Relaxed structures from a DFT study of CH3 adsorbed on Co/Si-terminated CoSi(100) precovered with 3.4 CH2CHCH2 per nm²

They can include metastable forms and reference structures, such as a clean host or a free molecule. Learned potentials proposed many of the starting structures, and made any amorphous part.

A slab (C13Co48H23Si48), relaxed in rev-vdW-DF2 with the first 48 atoms held:
132
Lattice="12.4992 0 0 -3.1248 9.3744 0 0 0 22.5" pbc="T T F"
Co 0 2.219 6
Co 6.25 2.219 6
Co 3.125 5.344 6
Co 9.374 5.344 6
Co 0 8.469 6
Co 6.25 8.469 6
Si 0.983 0 6.055
Si 7.232 0 6.055
Si 4.107 3.125 6.055
Si 10.357 3.125 6.055
Si 0.983 6.25 6.055
Si 7.232 6.25 6.055
Si 4.687 0.58 6.874
Si 10.937 0.58 6.874
Co 2.468 1.562 6.929
Co 8.718 1.562 6.929
Si 1.562 3.704 6.874
Si 7.812 3.704 6.874
Co -0.657 4.687 6.929
Co 5.593 4.687 6.929
Si -1.562 6.829 6.874
Si 4.687 6.829 6.874
Co 2.468 7.812 6.929
Co 8.718 7.812 6.929
Co 4.687 2.468 8.21
Co 10.937 2.468 8.21
Co 1.562 5.593 8.21
Co 7.812 5.593 8.21
Co -1.562 8.718 8.21
Co 4.687 8.718 8.21
Si 0.58 1.562 8.264
Si 6.829 1.562 8.264
Si 3.704 4.687 8.264
Si 9.954 4.687 8.264
Si 0.58 7.812 8.264
Si 6.829 7.812 8.264
Co 5.344 0 9.139
Co 11.594 0 9.139
Si 3.125 0.983 9.084
Si 9.374 0.983 9.084
Co 2.219 3.125 9.139
Co 8.469 3.125 9.139
Si 0 4.107 9.084
Si 6.25 4.107 9.084
Co -0.906 6.25 9.139
Co 5.344 6.25 9.139
Si 3.125 7.232 9.084
Si 9.374 7.232 9.084
Co 0.03 2.223 10.413
Co 6.256 2.233 10.417
Co 3.151 5.349 10.411
Co 9.378 5.355 10.423
Co 0.01 8.491 10.419
Co 6.28 8.479 10.417
Si 0.983 0.006 10.511
Si 7.235 0.011 10.465
Si 4.106 3.114 10.514
Si 10.359 3.128 10.47
Si 0.984 6.242 10.472
Si 7.231 6.237 10.51
Si 4.701 0.545 11.346
Si 10.985 0.558 11.308
Co 8.719 1.557 11.313
Si 1.583 3.678 11.332
Co -0.645 4.64 11.307
Si -1.563 6.816 11.278
Si 4.716 6.818 11.283
Co 2.468 7.801 11.301
Co 2.471 1.551 11.385
Si 7.805 3.655 11.366
Co 5.587 4.66 11.358
Co 8.721 7.777 11.408
Co 10.995 2.477 12.546
Co 1.6 5.589 12.549
Co 4.739 8.736 12.54
Co 4.719 2.398 12.617
Co 7.805 5.523 12.597
Co -1.544 8.705 12.597
Si 9.942 4.648 12.835
Si 6.858 7.748 12.835
Si 0.586 7.826 12.796
Si 6.835 1.528 12.855
Si 0.604 1.551 12.882
Si 3.748 4.629 12.859
Co -0.868 6.19 13.287
Si 9.489 0.867 13.38
Si 3.226 7.126 13.381
Co 2.269 3.057 13.522
Si 0.054 4.077 13.549
Co 5.319 6.208 13.481
Co 8.462 9.316 13.525
Co 8.575 2.903 13.557
Si 9.515 7.064 13.61
Co 2.29 9.186 13.569
Si 3.162 0.917 13.684
Si 6.262 4.08 13.682
C 2.697 3.762 15.446
C 5.36 6.627 15.439
C 4.842 0.206 15.501
C 12.045 0.328 15.517
C 3.35 0.379 15.537
C 7.709 2.731 15.49
C 1.42 3.195 15.504
C 9.001 3.276 15.539
C 6.481 3.585 15.539
C 0.151 3.997 15.475
H 2.799 4.849 15.504
C 9.05 7.173 15.483
C 2.358 8.32 15.498
C 8.283 8.458 15.483
H 5.198 7.7 15.625
H 0.627 0.344 15.67
H 7.592 1.664 15.705
H 9.134 4.343 15.737
H 1.739 7.43 15.663
H 7.22 8.404 15.724
H -0.293 8.795 15.695
H 5.431 1.068 15.825
H 1.324 2.163 15.836
H 9.836 2.644 15.844
H 3.556 3.2 15.814
H 8.444 6.318 15.81
H 6.359 6.366 15.812
H 11.504 1.212 15.857
H 5.601 3.055 15.927
H -0.695 3.485 15.947
H 0.268 4.999 15.917
H 3.367 8.255 15.908
H 4.618 6.053 16.017
H 9.965 7.224 16.098
H 6.633 4.485 16.152
H 3.027 1.104 16.299

A slab (C13Co48H23Si48), relaxed in rev-vdW-DF2 with the first 48 atoms held:
132
Lattice="12.4992 0 0 -3.1248 9.3744 0 0 0 22.5" pbc="T T F"
Co 0 2.219 6
Co 6.25 2.219 6
Co 3.125 5.344 6
Co 9.374 5.344 6
Co 0 8.469 6
Co 6.25 8.469 6
Si 0.983 0 6.055
Si 7.232 0 6.055
Si 4.107 3.125 6.055
Si 10.357 3.125 6.055
Si 0.983 6.25 6.055
Si 7.232 6.25 6.055
Si 4.687 0.58 6.874
Si 10.937 0.58 6.874
Co 2.468 1.562 6.929
Co 8.718 1.562 6.929
Si 1.562 3.704 6.874
Si 7.812 3.704 6.874
Co -0.657 4.687 6.929
Co 5.593 4.687 6.929
Si -1.562 6.829 6.874
Si 4.687 6.829 6.874
Co 2.468 7.812 6.929
Co 8.718 7.812 6.929
Co 4.687 2.468 8.21
Co 10.937 2.468 8.21
Co 1.562 5.593 8.21
Co 7.812 5.593 8.21
Co -1.562 8.718 8.21
Co 4.687 8.718 8.21
Si 0.58 1.562 8.264
Si 6.829 1.562 8.264
Si 3.704 4.687 8.264
Si 9.954 4.687 8.264
Si 0.58 7.812 8.264
Si 6.829 7.812 8.264
Co 5.344 0 9.139
Co 11.594 0 9.139
Si 3.125 0.983 9.084
Si 9.374 0.983 9.084
Co 2.219 3.125 9.139
Co 8.469 3.125 9.139
Si 0 4.107 9.084
Si 6.25 4.107 9.084
Co -0.906 6.25 9.139
Co 5.344 6.25 9.139
Si 3.125 7.232 9.084
Si 9.374 7.232 9.084
Co 0.018 2.243 10.415
Co 6.277 2.242 10.412
Co 3.144 5.344 10.414
Co 9.393 5.359 10.419
Co 0.013 8.467 10.416
Co 6.261 8.47 10.407
Si 4.113 3.141 10.484
Si 10.359 3.147 10.479
Si 0.983 6.231 10.502
Si 7.232 6.233 10.498
Si -2.144 9.364 10.479
Si 4.11 9.365 10.496
Si 4.704 0.567 11.261
Si 10.932 0.567 11.29
Co 2.474 1.544 11.311
Co 8.725 1.542 11.335
Si 1.582 3.663 11.342
Si -1.553 6.8 11.346
Si 4.692 6.8 11.343
Co 2.483 7.757 11.323
Co 8.715 7.779 11.339
Si 7.838 3.668 11.359
Co -0.653 4.681 11.364
Co 5.597 4.674 11.367
Co 10.977 2.48 12.536
Co 4.757 2.474 12.552
Co 1.598 5.521 12.593
Co 7.84 5.551 12.598
Co -1.558 8.704 12.572
Co 4.721 8.708 12.59
Si 6.875 1.547 12.843
Si 0.594 1.559 12.797
Si 0.596 7.76 12.824
Si 6.833 7.754 12.793
Si 3.721 4.655 12.862
Si 9.975 4.669 12.888
Co 2.203 9.336 13.314
Si 3.239 0.862 13.397
Co 8.481 9.308 13.369
Co 8.568 2.961 13.527
Co 5.389 6.142 13.522
Co -0.837 6.151 13.516
Si 9.498 0.87 13.555
Co 2.308 2.942 13.556
Si 6.304 4.032 13.645
Si 3.156 7.197 13.58
Si 9.415 7.183 13.612
Si 0.051 4.022 13.671
H 11.585 0.109 15.118
C 10.493 0.472 15.201
C 7.691 2.674 15.441
C 6.324 3.308 15.45
C -0.371 6.779 15.445
C 2.464 2.153 15.506
H 5.524 2.56 15.53
C 1.781 3.39 15.485
C 0.283 3.499 15.526
C 8.83 3.494 15.495
C 4.486 6.089 15.479
C -1.644 6.199 15.508
C 5.776 6.626 15.498
C 3.265 6.963 15.493
C 9.598 7.01 15.529
H -0.268 7.863 15.541
H 8.674 4.563 15.64
H 5.865 7.701 15.644
H 1.884 1.247 15.72
H 10.606 1.422 15.738
H 7.771 1.623 15.74
H -0.174 2.512 15.687
H 4.341 5.033 15.719
H 2.333 4.289 15.772
H 10.77 5.156 15.806
H 6.626 6.033 15.835
H 0.493 6.203 15.774
H 3.496 2.129 15.867
H 9.776 3.112 15.88
H 2.391 6.48 15.944
H 6.89 9.108 15.851
H 8.759 6.512 16.032
H 3.446 7.927 15.994
H 9.753 7.998 15.986
H 6.215 4.038 16.268
H -0.073 4.195 16.3

A slab (C13Co48H23Si48), relaxed in rev-vdW-DF2 with the first 48 atoms held:
132
Lattice="12.4992 0 0 -3.1248 9.3744 0 0 0 22.5" pbc="T T F"
Co 0 2.219 6
Co 6.25 2.219 6
Co 3.125 5.344 6
Co 9.374 5.344 6
Co 0 8.469 6
Co 6.25 8.469 6
Si 0.983 0 6.055
Si 7.232 0 6.055
Si 4.107 3.125 6.055
Si 10.357 3.125 6.055
Si 0.983 6.25 6.055
Si 7.232 6.25 6.055
Si 4.687 0.58 6.874
Si 10.937 0.58 6.874
Co 2.468 1.562 6.929
Co 8.718 1.562 6.929
Si 1.562 3.704 6.874
Si 7.812 3.704 6.874
Co -0.657 4.687 6.929
Co 5.593 4.687 6.929
Si -1.562 6.829 6.874
Si 4.687 6.829 6.874
Co 2.468 7.812 6.929
Co 8.718 7.812 6.929
Co 4.687 2.468 8.21
Co 10.937 2.468 8.21
Co 1.562 5.593 8.21
Co 7.812 5.593 8.21
Co -1.562 8.718 8.21
Co 4.687 8.718 8.21
Si 0.58 1.562 8.264
Si 6.829 1.562 8.264
Si 3.704 4.687 8.264
Si 9.954 4.687 8.264
Si 0.58 7.812 8.264
Si 6.829 7.812 8.264
Co 5.344 0 9.139
Co 11.594 0 9.139
Si 3.125 0.983 9.084
Si 9.374 0.983 9.084
Co 2.219 3.125 9.139
Co 8.469 3.125 9.139
Si 0 4.107 9.084
Si 6.25 4.107 9.084
Co -0.906 6.25 9.139
Co 5.344 6.25 9.139
Si 3.125 7.232 9.084
Si 9.374 7.232 9.084
Co 0.022 2.219 10.398
Co 6.257 2.239 10.423
Co 3.163 5.357 10.413
Co 9.387 5.373 10.426
Co 0.009 8.476 10.411
Co 6.279 8.464 10.418
Si 7.242 0.007 10.464
Si 4.113 3.125 10.499
Si 10.352 3.132 10.471
Si 7.237 6.241 10.535
Si 0.988 6.266 10.452
Si -2.147 9.349 10.506
Si 4.677 0.55 11.346
Si 10.954 0.543 11.308
Co 2.46 1.53 11.337
Co 8.734 1.516 11.326
Si 1.583 3.69 11.272
Si 7.831 3.688 11.318
Co -0.66 4.677 11.306
Si -1.531 6.789 11.348
Si 4.736 6.815 11.31
Co 2.464 7.829 11.296
Co 5.599 4.661 11.425
Co 8.732 7.772 11.441
Co 10.971 2.46 12.525
Co 1.614 5.612 12.502
Co 4.742 8.736 12.55
Co 4.669 2.412 12.591
Co 7.846 5.563 12.636
Co -1.527 8.662 12.605
Si 0.607 1.477 12.797
Si 6.797 1.533 12.783
Si 3.729 4.64 12.84
Si 0.588 7.807 12.826
Si 9.981 4.673 12.919
Si 6.849 7.772 12.896
Si 3.217 7.154 13.349
Co 8.498 3.024 13.372
Co 2.171 3.087 13.399
Si 0.066 3.919 13.366
Si 9.476 0.925 13.539
Co 8.47 9.332 13.496
Si 3.127 0.949 13.645
Si 6.387 3.957 13.643
Co -0.741 6.058 13.557
Co 5.287 6.21 13.551
Co 2.301 9.19 13.56
Si 9.573 7.094 13.691
H 8.498 2.785 15.143
C 8.926 1.711 15.218
C 0.816 3.904 15.174
H 1.908 3.693 15.339
C 0.491 5.375 15.261
H 1.359 6.038 15.275
C 12.072 0.455 15.434
C 4.921 5.281 15.429
C 5.826 0.255 15.531
C 3.296 0.557 15.535
C 5.808 4.076 15.487
C 8.955 7.304 15.51
C 8.232 8.618 15.451
C 1.41 9.089 15.498
H 0.652 0.441 15.58
H 3.848 5.109 15.566
C -0.756 5.906 15.627
C 5.415 6.587 15.577
H 8.143 1.149 15.737
H 5.95 1.326 15.699
H 11.589 1.38 15.747
H 1.284 8.031 15.741
H 5.272 3.179 15.824
H 0.227 3.26 15.84
H 8.32 6.455 15.799
H 7.18 8.647 15.752
H 2.438 0.006 15.942
H 9.79 1.844 15.881
H 6.452 6.712 15.884
H 4.746 7.393 15.881
H 3.534 9.009 15.862
H -1.551 5.238 15.974
H 3.434 1.485 16.114
H 6.689 4.238 16.133
H -0.769 6.909 16.058
H 9.798 7.353 16.213

A slab (C13Co48H23Si48), relaxed in rev-vdW-DF2 with the first 48 atoms held:
132
Lattice="12.4992 0 0 -3.1248 9.3744 0 0 0 22.5" pbc="T T F"
Co 0 2.219 6
Co 6.25 2.219 6
Co 3.125 5.344 6
Co 9.374 5.344 6
Co 0 8.469 6
Co 6.25 8.469 6
Si 0.983 0 6.055
Si 7.232 0 6.055
Si 4.107 3.125 6.055
Si 10.357 3.125 6.055
Si 0.983 6.25 6.055
Si 7.232 6.25 6.055
Si 4.687 0.58 6.874
Si 10.937 0.58 6.874
Co 2.468 1.562 6.929
Co 8.718 1.562 6.929
Si 1.562 3.704 6.874
Si 7.812 3.704 6.874
Co -0.657 4.687 6.929
Co 5.593 4.687 6.929
Si -1.562 6.829 6.874
Si 4.687 6.829 6.874
Co 2.468 7.812 6.929
Co 8.718 7.812 6.929
Co 4.687 2.468 8.21
Co 10.937 2.468 8.21
Co 1.562 5.593 8.21
Co 7.812 5.593 8.21
Co -1.562 8.718 8.21
Co 4.687 8.718 8.21
Si 0.58 1.562 8.264
Si 6.829 1.562 8.264
Si 3.704 4.687 8.264
Si 9.954 4.687 8.264
Si 0.58 7.812 8.264
Si 6.829 7.812 8.264
Co 5.344 0 9.139
Co 11.594 0 9.139
Si 3.125 0.983 9.084
Si 9.374 0.983 9.084
Co 2.219 3.125 9.139
Co 8.469 3.125 9.139
Si 0 4.107 9.084
Si 6.25 4.107 9.084
Co -0.906 6.25 9.139
Co 5.344 6.25 9.139
Si 3.125 7.232 9.084
Si 9.374 7.232 9.084
Co 0.031 2.222 10.415
Co 6.257 2.236 10.418
Co 3.15 5.348 10.415
Co 9.378 5.351 10.423
Co 0.01 8.488 10.418
Co 6.28 8.479 10.418
Si 0.984 0.006 10.506
Si 7.235 0.012 10.466
Si 4.106 3.115 10.513
Si 10.36 3.13 10.467
Si 0.983 6.24 10.476
Si 7.232 6.237 10.51
Si 4.703 0.544 11.343
Si 10.982 0.556 11.306
Co 8.716 1.561 11.313
Si 1.585 3.676 11.336
Co -0.644 4.642 11.306
Si -1.568 6.819 11.277
Si 4.716 6.82 11.284
Co 2.471 7.798 11.304
Co 2.476 1.55 11.38
Si 7.807 3.659 11.366
Co 5.587 4.664 11.365
Co 8.722 7.781 11.394
Co 10.99 2.473 12.54
Co 4.745 8.741 12.543
Co 4.718 2.398 12.614
Co 7.804 5.524 12.603
Co 1.598 5.584 12.557
Co -1.551 8.714 12.594
Si 9.946 4.646 12.834
Si 0.582 7.827 12.793
Si 6.863 7.752 12.831
Si 6.837 1.532 12.859
Si 0.597 1.55 12.852
Si 3.741 4.624 12.866
Co -0.877 6.198 13.287
Si 9.494 0.871 13.387
Si 3.228 7.127 13.386
Co 2.268 3.036 13.526
Co 5.32 6.214 13.482
Co 8.573 2.912 13.56
Si 0.042 4.082 13.552
Si 9.499 7.062 13.611
Co 2.294 9.188 13.558
Co 8.462 9.313 13.55
Si 3.175 0.901 13.684
Si 6.256 4.081 13.676
C 5.393 6.663 15.433
C 4.867 0.187 15.491
C 3.374 0.349 15.536
C 7.704 2.772 15.497
C 1.384 3.102 15.495
C 8.965 3.388 15.525
C 6.44 3.575 15.531
C 2.665 3.666 15.474
C 0.131 3.93 15.472
C 9.201 7.267 15.508
C 2.386 8.299 15.478
C 9.164 8.764 15.476
C 11.128 0.167 15.588
H 2.765 4.751 15.567
H 1.767 7.409 15.647
H 5.267 7.742 15.607
H -2.372 9.265 15.584
H 7.64 1.707 15.749
H 9.03 4.467 15.687
H -0.251 8.753 15.68
H 5.454 1.045 15.826
H 1.266 2.057 15.79
H 3.519 3.095 15.836
H 6.389 6.378 15.797
H 8.248 6.83 15.837
H 11.228 1.219 15.864
H 9.831 2.815 15.854
H 5.571 3 15.874
H -0.731 3.426 15.923
H 0.265 4.916 15.944
H 3.395 8.235 15.886
H 7.068 9.064 15.896
H 4.642 6.116 16.026
H 10.027 6.864 16.116
H 6.538 4.464 16.17
H 3.041 1.053 16.312

A slab (C13Co48H23Si48), relaxed in rev-vdW-DF2 with the first 48 atoms held:
132
Lattice="12.4992 0 0 -3.1248 9.3744 0 0 0 22.5" pbc="T T F"
Co 0 2.219 6
Co 6.25 2.219 6
Co 3.125 5.344 6
Co 9.374 5.344 6
Co 0 8.469 6
Co 6.25 8.469 6
Si 0.983 0 6.055
Si 7.232 0 6.055
Si 4.107 3.125 6.055
Si 10.357 3.125 6.055
Si 0.983 6.25 6.055
Si 7.232 6.25 6.055
Si 4.687 0.58 6.874
Si 10.937 0.58 6.874
Co 2.468 1.562 6.929
Co 8.718 1.562 6.929
Si 1.562 3.704 6.874
Si 7.812 3.704 6.874
Co -0.657 4.687 6.929
Co 5.593 4.687 6.929
Si -1.562 6.829 6.874
Si 4.687 6.829 6.874
Co 2.468 7.812 6.929
Co 8.718 7.812 6.929
Co 4.687 2.468 8.21
Co 10.937 2.468 8.21
Co 1.562 5.593 8.21
Co 7.812 5.593 8.21
Co -1.562 8.718 8.21
Co 4.687 8.718 8.21
Si 0.58 1.562 8.264
Si 6.829 1.562 8.264
Si 3.704 4.687 8.264
Si 9.954 4.687 8.264
Si 0.58 7.812 8.264
Si 6.829 7.812 8.264
Co 5.344 0 9.139
Co 11.594 0 9.139
Si 3.125 0.983 9.084
Si 9.374 0.983 9.084
Co 2.219 3.125 9.139
Co 8.469 3.125 9.139
Si 0 4.107 9.084
Si 6.25 4.107 9.084
Co -0.906 6.25 9.139
Co 5.344 6.25 9.139
Si 3.125 7.232 9.084
Si 9.374 7.232 9.084
Co 0.021 2.218 10.408
Co 6.267 2.23 10.416
Co 3.153 5.369 10.417
Co 9.384 5.356 10.42
Co 0.018 8.474 10.419
Co 6.266 8.474 10.43
Si 4.112 3.144 10.466
Si 10.358 3.126 10.467
Si 0.991 6.249 10.489
Si 7.23 6.244 10.512
Si -2.145 9.367 10.495
Si 4.108 9.363 10.499
Si 4.713 0.563 11.3
Si 10.973 0.553 11.31
Co 2.459 1.564 11.316
Co 8.722 1.554 11.318
Si 1.579 3.667 11.33
Si 7.816 3.66 11.341
Co -0.647 4.638 11.306
Co 5.595 4.672 11.34
Si -1.558 6.816 11.28
Si 4.705 6.823 11.321
Co 2.478 7.79 11.406
Co 8.726 7.78 11.4
Co 4.722 2.478 12.538
Co 10.991 2.476 12.545
Co 1.591 5.53 12.548
Co 7.826 5.507 12.592
Co -1.54 8.723 12.597
Co 4.693 8.726 12.615
Si 6.83 1.549 12.814
Si 0.586 1.556 12.835
Si 9.961 4.636 12.82
Si 0.601 7.792 12.804
Si 6.861 7.764 12.85
Si 3.727 4.651 12.86
Co -0.868 6.192 13.297
Si 3.211 0.903 13.398
Si 9.48 0.884 13.403
Co 5.396 6.18 13.463
Co 8.543 2.945 13.575
Co 2.298 2.962 13.559
Si 0.048 4.063 13.57
Si 3.24 7.064 13.641
Si 9.496 7.056 13.588
Co 2.175 9.35 13.559
Co 8.464 9.318 13.55
Si 6.258 4.053 13.661
C 5.573 6.573 15.416
C 2.552 7.24 15.444
C 4.584 0.171 15.529
C 1.409 2.997 15.508
C 2.703 3.537 15.509
C 6.467 3.52 15.506
C 7.965 3.534 15.487
C 0.168 3.849 15.487
H 1.513 6.878 15.477
C 9.31 7.245 15.495
C 2.606 8.733 15.494
C 9.292 8.741 15.455
H -2.229 9.226 15.499
C 11.275 0.156 15.616
C 8.755 2.375 15.58
H 6.09 2.497 15.634
H 2.827 4.616 15.612
H 8.444 4.5 15.669
H 6.605 6.351 15.72
H 5.353 7.621 15.674
H 0.496 9.061 15.732
H 1.277 1.95 15.797
H 3.572 9.176 15.762
H 4.664 1.195 15.897
H 11.401 1.206 15.877
H 8.279 1.433 15.872
H 9.796 2.479 15.885
H 3.544 2.942 15.867
H -0.709 3.354 15.924
H 8.373 6.828 15.888
H 0.318 4.819 15.988
H 4.906 5.92 15.997
H 10.167 6.83 16.049
H 7.222 9.065 15.964
H 3.144 6.754 16.232
H 6.024 4.19 16.255

A slab (C12Co48H20Si48), relaxed in rev-vdW-DF2 with the first 48 atoms held:
128
Lattice="12.4992 0 0 -3.1248 9.3744 0 0 0 22.5" pbc="T T F"
Co 0 2.219 6
Co 6.25 2.219 6
Co 3.125 5.344 6
Co 9.374 5.344 6
Co 0 8.469 6
Co 6.25 8.469 6
Si 0.983 0 6.055
Si 7.232 0 6.055
Si 4.107 3.125 6.055
Si 10.357 3.125 6.055
Si 0.983 6.25 6.055
Si 7.232 6.25 6.055
Si 4.687 0.58 6.874
Si 10.937 0.58 6.874
Co 2.468 1.562 6.929
Co 8.718 1.562 6.929
Si 1.562 3.704 6.874
Si 7.812 3.704 6.874
Co -0.657 4.687 6.929
Co 5.593 4.687 6.929
Si -1.562 6.829 6.874
Si 4.687 6.829 6.874
Co 2.468 7.812 6.929
Co 8.718 7.812 6.929
Co 4.687 2.468 8.21
Co 10.937 2.468 8.21
Co 1.562 5.593 8.21
Co 7.812 5.593 8.21
Co -1.562 8.718 8.21
Co 4.687 8.718 8.21
Si 0.58 1.562 8.264
Si 6.829 1.562 8.264
Si 3.704 4.687 8.264
Si 9.954 4.687 8.264
Si 0.58 7.812 8.264
Si 6.829 7.812 8.264
Co 5.344 0 9.139
Co 11.594 0 9.139
Si 3.125 0.983 9.084
Si 9.374 0.983 9.084
Co 2.219 3.125 9.139
Co 8.469 3.125 9.139
Si 0 4.107 9.084
Si 6.25 4.107 9.084
Co -0.906 6.25 9.139
Co 5.344 6.25 9.139
Si 3.125 7.232 9.084
Si 9.374 7.232 9.084
Co 0.029 2.223 10.415
Co 6.26 2.218 10.414
Co 3.143 5.348 10.418
Co 9.386 5.354 10.417
Co 0.009 8.491 10.421
Co 6.276 8.481 10.421
Si 0.983 0.007 10.511
Si 7.235 0.009 10.484
Si 4.104 3.106 10.504
Si 10.361 3.129 10.466
Si 0.981 6.248 10.48
Si 7.235 6.247 10.499
Si 4.702 0.543 11.345
Si 10.978 0.561 11.311
Co 8.714 1.563 11.325
Si 1.581 3.679 11.336
Si 7.814 3.664 11.343
Co -0.648 4.647 11.306
Co 5.595 4.634 11.325
Si -1.566 6.827 11.277
Si 4.708 6.823 11.271
Co 2.477 7.802 11.313
Co 2.474 1.551 11.379
Co 8.723 7.791 11.393
Co 10.988 2.482 12.545
Co 4.716 2.405 12.605
Co 7.812 5.535 12.57
Co 1.582 5.59 12.559
Co -1.546 8.72 12.604
Co 4.764 8.748 12.581
Si 3.722 4.635 12.831
Si 9.947 4.654 12.825
Si 0.592 7.828 12.819
Si 6.836 1.54 12.857
Si 0.6 1.558 12.855
Si 6.88 7.775 12.855
Co -0.885 6.207 13.289
Co 5.322 6.222 13.332
Si 9.496 0.906 13.405
Si 3.235 7.125 13.402
Co 2.269 3.037 13.524
Co 8.551 2.947 13.569
Si 0.04 4.089 13.551
Si 6.267 4.065 13.591
Si 9.494 7.073 13.611
Co 2.301 9.206 13.563
Co 8.463 9.338 13.561
Si 3.172 0.903 13.687
C 4.892 0.31 15.495
C 3.392 0.364 15.542
C 7.644 2.97 15.511
C 1.377 3.093 15.489
C 8.956 3.462 15.531
C 2.665 3.646 15.474
C 0.129 3.927 15.469
C 6.433 3.857 15.506
C 9.089 7.25 15.495
C 2.513 8.487 15.535
C 9.099 8.746 15.485
C 11.08 0.18 15.583
H 2.78 4.729 15.571
H -2.424 9.216 15.631
H 5.407 1.244 15.738
H 9.125 4.534 15.661
H 8.094 6.84 15.731
H -0.165 8.734 15.672
H 7.482 1.918 15.766
H 1.253 2.046 15.776
H 3.509 3.06 15.835
H 1.987 7.557 15.784
H 11.198 1.223 15.883
H 9.76 2.817 15.883
H -0.737 3.423 15.915
H 0.266 4.91 15.947
H 3.558 8.522 15.853
H 7.003 9.091 15.868
H 5.555 3.399 15.979
H 6.627 4.831 15.981
H 9.849 6.806 16.158
H 3.007 1.037 16.323
